Calculated properties

## trigonal Cu3O (space group P-31m)
r²SCAN results
mean density of states in a window of roughly ±0.4 eV centred on EF: 0.240 states/eV per atom

## orthorhombic Cd3PbSeTe3 (space group Pmm2), neutral Se-on-Te antisite defect (SeTe) (next to 3 Cd and 1 Pb), 32-atom cell, from the pure elements
rev-vdW-DF2 results
remark: doubtful: it includes the strain energy of another functional's geometry
formation energy E_f: -0.4 eV

## orthorhombic CdAu2SiSe4 (space group Pmn21)
r²SCAN results
theoretical bandgap energy: 1.2 eV

## tetragonal ordered Mg0.2Cd0.8S0.6Te0.4(100) slab (space group I-4m2), 8.6 Å film
HSE06 results
mean nearest-neighbour distance: 2.575 Å
slab thickness between the outermost nuclei: 7.340 Å
minimum interatomic distance: 2.488 Å

## Ta2V2CrMn (space group P4mm)
PBEsol results
theoretical bandgap energy: 0.0 eV

## BaCa3Pd (space group P63/mmc), (10-10) surface, 7.0 Å film
r²SCAN results
theoretical bandgap energy: 0.0 eV

## DyCuOSe (space group P4/nmm)
PET-OMat-S (machine-learned potential) results
remark: not the ground state
mean atomic volume: 17 Å3/atom

## Ag3Al (space group C2/m), (100) surface, 8.0 Å film
r2SCAN+SOC results
remark: doubtful: it includes the strain energy of another functional's geometry
surface energy γ: 1.1 J m-2

## monoclinic AlGa2B2As5(010) slab (space group Cm), 3.7 Å film
HISS results
theoretical bandgap energy: 2.3 eV

## TiCu2Al (space group Fm-3m)
HISS results
theoretical bandgap energy: 0.0 eV

## Tl2MnCl2Br4 (space group I4/mmm)
PBEsol results
remark: without LO-TO splitting
maximum zone-center phonon frequency (no LO-TO splitting): 356 cm⁻¹

## Hf3TiC4 (space group Cmce)
PBEsol results
theoretical bandgap energy: 0.0 eV

## In3S4 (space group I41/amd), Sn substituting for In (6-fold site), 1 in 12
r²SCAN results
ΔE_sub: 0.4 eV

## MoV2Ti, thin film exposing the (110) face, about 9 Å thick, with Zr for the outermost Ti
HISS results
mean density of states in a window of roughly ±0.2 eV centred on EF: 0.972 states/eV per atom

## Ag (space group Fm-3m), (311) surface, 15.9 Å film
HISS results
remark: doubtful: it includes the strain energy of another functional's geometry
surface energy γ: 0.9 J m-2
experimental value: Ag (Fm-3m): mean surface energy 1.14 J/m²

## V-phase AlSc2Si2(100) slab, 16.4 Å film
r²SCAN results
mean nearest-neighbour distance: 2.549 Å
slab thickness between the outermost nuclei: 15.17 Å
minimum interatomic distance: 2.339 Å

## rhombohedral Ag3AuBa8 (space group R-3m), neutral missing Ba atom (VBa) (next to 2 Ag and 1 Au), 24-atom cell, from the pure elements
AM05 results
remark: doubtful: it includes the strain energy of another functional's geometry
formation energy E_f: 2.0 eV

## tetragonal ordered Ba2.5Ca0.5Mg2(101) slab (space group P4/mmm), 16.7 Å film
BEEF-vdW results
remark: doubtful: it includes the strain energy of another functional's geometry
surface energy γ: 0.5 J m-2

## rhombohedral RuTi4(11-20) slab (space group R-3m), 6.6 Å film
r²SCAN results
work function: 4.3 eV

## Ru2Co3Ni (space group Pm), neutral B interstitial, 36-atom cell
r²SCAN results
mean density of states in a window of roughly ±0.4 eV centred on EF: 0.978 states/eV per atom
spin polarisation of the electronic states near the Fermi level: -26.67 %
total spin magnetic moment of the cell: 39.02 μ_B
largest local spin magnetic moment μ_spin: 2.017 μ_B

## rhombohedral NiPtBa2(11-20) slab (space group R3m), 8.6 Å film
optPBE-vdW results
remark: doubtful: it includes the strain energy of another functional's geometry
surface energy γ: 0.6 J m-2

## Sc4Ag2CuAl (space group R-3m)
PBEsol results
mean atomic volume: 19 Å3/atom

## monoclinic ordered W0.75Mo0.25S0.75Se1.25 (space group Pm), Mo-site Nb (NbMo), 1 in 4
r2SCAN+rVV10 results
theoretical largest eigenvalue gap in the neighborhood of the Fermi level: 0.977 eV
theoretical E_gap (HOMO-LUMO): 0.000 eV

## tetragonal CoMn4Ti5 (space group P4/mmm), neutral missing Ti atom (VTi) (site 1 of 3), 40-atom cell
r²SCAN results
remark: doubtful
mean density of states in a window of roughly ±0.4 eV centred on EF: 0.741 states/eV per atom
spin polarisation of the electronic states near the Fermi level: -35.93 %
total spin magnetic moment of the cell: 16.84 μ_B
largest local spin magnetic moment μ_spin: 2.957 μ_B